r2SCAN gives Zn3InSi (P-1, #2) a calculated band gap of 0.0 eV.